Compound & Symmetry & Case & experiment & Functional & Remark & Formation enthalpy [eV atom⁻¹] \\
\hline
titanium aluminum antimonide TiAlSb$_{2}$ & P-4m2 & - & - & TPSS & doubtful: it includes the strain energy of another functional's geometry & 0.13 \\
SnGe & F-43m & - & - & r²SCAN & - & 0.03 \\
cubic sodium molybdate & - & - & formation enthalpy -368 kcal/mol (298 K) & GGA-PBEsol & - & -2.12 \\
scandium indium gallium nitride Sc$_{4}$In$_{3}$GaN$_{8}$ & Pm & - & - & GGA-PBEsol & - & -0.97 \\
vanadium tantalum carbide VTa$_{2}$C$_{3}$ & P-3m1 & - & - & revPBE & doubtful: it includes the strain energy of another functional's geometry & -0.56 \\
Ba2OsAlSe6 & Fm-3m & - & - & DFT-LDA & doubtful: it includes the strain energy of another functional's geometry & -0.80 \\
Tl2Ga2Se3Te & P3m1 & - & - & PBEsol+D3(BJ) & doubtful: it includes the strain energy of another functional's geometry & -0.22 \\
Ga3Al2Sb5 & R3m & - & - & GGA-PBEsol & - & -0.12 \\
lead magnesium sulfide PbMgS$_{2}$ & P-6m2 & - & - & PET-OMat-S (machine-learned potential) & doubtful: it includes the strain energy of another functional's geometry & -0.73 \\
HfZrN2 & C2/m & C2/m order & - & SevenNet-l3i5 (machine-learned potential) & - & -1.76 \\
yttrium gallium aluminum nitride YGaAlN$_{3}$ & P1 & - & - & PET-OMAD-S (machine-learned potential) & - & -1.22 \\
zirconium niobium nitride ZrNbN$_{2}$ & R-3m & - & - & DFT-LDA & doubtful: it includes the strain energy of another functional's geometry & -1.81 \\